Simulation summary

PET-OMat-S (machine-learned potential) predicts that Ga4PN3 (P-43m) has an alloy formation enthalpy from the F-43m parent compounds GaN and GaP of 197.7 meV/atom.